Computed values

Crystal & System & Method & Remark & Result \\
\hline
dangling bond of Ge3≡Ge• type near the Ge(001)/GeO$_2$ interface & 0.9 Å into the Ge from interface 1, total charge 0, reaction: Ge-F + H2O → Ge-OH + HF & HISS + transition-state theory with a kT/h prefactor & one path at one site in one model; an end point may not be fully relaxed; HSE06 and r2SCAN have different tops; not checked against measurements & base-10 logarithm of the zero-point-corrected forward rate in s⁻¹ at 125 °C 4.2; base-10 logarithm of the zero-point-corrected forward rate in s⁻¹ at 400 °C 8.0; base-10 logarithm of the reverse rate constant (s⁻¹) including zero-point energy at 125 °C 5.2; base-10 logarithm of the reverse rate constant (s⁻¹) including zero-point energy at 400 °C 8.6 \\
reaction of TaClF$_4$ with HCl to form TaCl$_2$F$_3$ and HF in the gas phase & - & CCSD(T)//ωB97X-D3(BJ) & the same calculation in ωB97M-V missed its lab check on activation energies; the saddle lies below the separated products; its basis overbinds saddles with such heavy atoms, so the barrier is probably too low & 298 K activation enthalpy for the singlet channel measured from the separated-reactant asymptote 18.9 kJ mol⁻¹ \\
Pd diffusion along the Σ7 (21-30)[0001] symmetric tilt grain boundary in hcp Ru & - & r2SCAN & this method missed its lab check & energy of substitutional Pd above the most favourable Pd configuration there 0.00 eV; ΔE(Pd_Ru–V_Ru) vs. the lowest-energy Pd configuration there 1.17 eV; excess energy of interstitial or interstitialcy Pd over the most favorable Pd state there 1.32 eV \\
β-Si$_3$N$_4$(0001), surface coverage 6.0 NH$_2$ nm⁻² and 6.0 NH nm⁻² & reaction N-Si(SiCl3)Cl2* + NH3 → N-Si(SiCl3)Cl(NH2)* + HCl (co-reactant's ligand exchange; following N-H* + Si2Cl6 → N-Si(SiCl3)Cl2* + HCl; the grafted Si is bonded to one NH of the surface; SiCl3 = trichlorosilyl), 1.50 nm² supercell & ωB97M-V//r²SCAN+rVV10 with a CCSD(T) cluster correction & r2SCAN+rVV10 missed its lab check on barriers; the saddle may be that of another motion & forward activation energy, maximum minimum-to-transition-state rise 0.69 eV; apparent barrier referenced to separated reactants 0.22 eV \\